DFT results

With PBEsol, we obtain for the (110) surface plane of W (tungsten) (6.7 Å thick film) an average nearest-neighbor distance of 2.678 Å, a separation of the film's two opposite outermost atomic planes of 4.328 Å and a shortest interatomic contact of 2.678 Å.
With PBE, we obtain for the (100) surface plane of PdNiGe2 (Pmn21, No. 31) (5.3 Å thick film) an average nearest-neighbor distance of 2.386 Å, a separation of the film's two opposite outermost atomic planes of 3.598 Å and a shortest interatomic contact of 2.332 Å.
Calculations on the (010) surface plane of ordered Ta0.5Nb0.5As0.5P0.5 (Imm2, No. 44) (6.8 Å thick film) with PBEsol yield an average nearest-neighbor distance of 2.497 Å, a separation of the film's two opposite outermost atomic planes of 5.576 Å and a shortest interatomic contact of 2.462 Å.
Calculations on the (11-20) surface of CuPt-ordered In2AsSb (R3m) (8.9 Å film) with r²SCAN yield an average nearest-neighbor distance of 2.681 Å, a separation of the film's two opposite outermost atomic planes of 7.671 Å and a shortest interatomic contact of 2.624 Å.
Calculations on the (100) surface of TaW (Cmmm) (6.5 Å film) with PBE yield an average nearest-neighbor distance of 2.664 Å, a separation of the film's two opposite outermost atomic planes of 4.726 Å and a shortest interatomic contact of 2.649 Å.
Calculations on a (010)-oriented film of TiSi (titanium monosilicide) (around 9 angstroms thick, outermost silicon swapped out for aluminum) with PBE yield an average nearest-neighbor distance of 2.509 Å, an out-of-plane distance between the outermost atoms of 7.931 Å and a substituent–host nearest-neighbor distance in the film of 2.610 Å.
With PBEsol, we obtain for the (11-20) surface plane of ordered Ge2.5Si1.5C (R3m, No. 160) (5.4 Å thick film) an average nearest-neighbor distance of 2.105 Å, a separation of the film's two opposite outermost atomic planes of 4.849 Å and a shortest interatomic contact of 1.508 Å.
Calculations on a nanosheet of SnSb2Te4 (R-3m, No. 166) (1-layer) with rVV10 yield an average nearest-neighbor distance of 3.111 Å, an out-of-plane distance between the outermost atoms of 11.31 Å and a lattice parameter a of 4.401 Å.
Calculations on the (11-20) surface plane of VWCN (R3m, No. 160) (9.1 Å thick film) with PBE yield an average nearest-neighbor distance of 1.988 Å, a separation of the film's two opposite outermost atomic planes of 7.691 Å and a shortest interatomic contact of 1.920 Å.
Calculations on the (110) surface plane of rutile magnesium fluoride (P42/mnm, No. 136) (13.1 Å thick film) with PBEsol yield an average nearest-neighbor distance of 1.954 Å, a separation of the film's two opposite outermost atomic planes of 12.51 Å and a shortest interatomic contact of 1.898 Å.
With r²SCAN, we obtain for the (110) surface plane of InN (indium(III) nitride) (F-43m, No. 216) (10.6 Å thick film) an average nearest-neighbor distance of 2.125 Å, a separation of the film's two opposite outermost atomic planes of 8.930 Å and a shortest interatomic contact of 2.064 Å.
With PBE, we obtain for the (11-20) surface plane of 1T-platinum ditelluride (10.1 Å thick film) an average nearest-neighbor distance of 2.633 Å, a separation of the film's two opposite outermost atomic planes of 8.198 Å and a shortest interatomic contact of 2.603 Å.
Calculations on the (110) surface plane of SrAg2 (Imma, No. 74) (6.2 Å thick film) with PBE yield an average nearest-neighbor distance of 2.956 Å, a separation of the film's two opposite outermost atomic planes of 5.446 Å and a shortest interatomic contact of 2.813 Å.
Calculations on a nanosheet of 2H-WSSe (4-layer slab) with r²SCAN+D3(BJ) yield an average nearest-neighbor distance of 2.450 Å, an out-of-plane distance between the outermost atoms of 22.39 Å and an average interlayer spacing of 6.388 Å.
Calculations on the (010) surface plane of GeSiC (C2/m, No. 12) (3.4 Å thick film) with PBE yield an average nearest-neighbor distance of 1.841 Å, a separation of the film's two opposite outermost atomic planes of 3.362 Å and a shortest interatomic contact of 1.273 Å.
Calculations on the (100) surface plane of PdPtGe2 (Pmn21, No. 31) (7.3 Å thick film) with PBEsol yield an average nearest-neighbor distance of 2.463 Å, a separation of the film's two opposite outermost atomic planes of 5.552 Å and a shortest interatomic contact of 2.431 Å.